Task: estimate the harmonic transition-state theory on RPBE//rev-vdW-DF2 result for the surface reaction CHCHO_ads → C2H2_ads + O_ads on single-crystal Ir(100).
Answer: base-10 logarithm of the forward reaction rate constant in s⁻¹ at 200 °C 3.8, base-10 logarithm of the forward reaction rate constant in s⁻¹ at 300 °C 5.4, base-10 logarithm of the forward reaction rate constant in s⁻¹ at 400 °C 6.5 and base-10 logarithm of the per-site reverse rate constant in s⁻¹ at 300 °C and unit coverages 0.8

Q: What does HSE06 ΔSCF on r²SCAN+rVV10 geometries give for a Cl atom (bonded to B, and to Si of the surface; one of 2 alike) of intact adsorbed BCl3 on bare (10-10) face of beta-Si3N4 (coverage 0.76 × 10¹⁴ cm⁻²) (remark: not checked against measurements; at best metastable, as a reacted form is lower; a bond of the surface opens)?
A: The Cl 2p3/2 BE shift (reference: Cl attached to B in BCl3 vapor) is 0.19 eV.

Q: What does optB88-vdW//rev-vdW-DF2 give for C–N bond scission in CN* to give C* and N* on Mo(321) at a precoverage of 9.0 C/nm² (simulation cell of 1.11 nm² in the surface plane) (remark: the same calculation in rev-vdW-DF2 missed its lab check on clean surfaces' barriers; the surface itself rearranges; the search may have missed a lower arrangement of the layer; may include a further rebuilding of the surface)?
A: The ETS − EIS, with the adsorbed reactant as initial state is 1.47 eV, the reverse reaction barrier with respect to separately adsorbed products is 1.99 eV and the transition-state energy relative to that on the clean surface, both referenced to the gas phase is 1.03 eV.

Task: estimate the r²SCAN+rVV10 result for a single Al adatom on TiN(111) with 1 ML of F occupying the sites of the next N layer (remark: an idealized termination).
Answer: closest F separation at the diffusion saddle point (lowest-barrier hop) 1.89 Å, adatom z coordinate at the saddle point of the easiest hop, with the clean surface's topmost atom at z = 0 1.84 Å, Bader charge at the transition state of the lowest-barrier hop 1.00 e and abs(ms) of the adatom from Hirshfeld partitioning, saddle point of the lowest-barrier hop 0.00 Bohr magnetons

Q: What does RPBE on rescaled r²SCAN geometries give for a freestanding 2.96 nm thick membrane with (110) surface orientation, made of Rh (rhodium) in Fm-3m (22-layer slab) (remark: this method missed its lab check on elements' work functions)?
A: The Φ is 4.42 eV.

Q: What does DFT (r2SCAN) give for a Ge dangling bond (Ge_3≡Ge•) with added Cl near the GeO2/Ge(001) interface (d_int = 0.8 Å (in Ge, from interface #1)) (remark: one site in one model; shallow levels aren't counted; a lower structure may be missing)?
A: The defect charge stable across the Ge bandgap is 0.00 e.

Q: What does r²SCAN+rVV10 give for the reaction H2 → H* + H* (dissociative adsorption) on bare monoclinic HfO2(-111) (1.31 nm² cell)?
A: The Δμ⊥ of the cell (outward), products adsorbed relative to the surface before the step is -0.14 e Å.

Task: estimate the r²SCAN ΔSCF on r²SCAN+rVV10 geometries result for an O atom (in ClHOSb; bonded to H and Sb; accepting an H bond from O, donating an H bond to O) of the adsorbed product of the step O-SbCl2* + H2O → O-SbCl(OH)* + HCl (earlier: SbCl3 binds at O-H and loses Cl as HCl) on α-cristobalite SiO2(101) slab with single (Q3) silanols at a coverage of 4.9 nm⁻² (coverage 0.61 × 10¹⁴ cm⁻²) (remark: its lab check passed, but had no case like this; the product may have lower forms).
Answer: initial-state component of the O 1s binding energy shift with respect to the substrate line 0.21 eV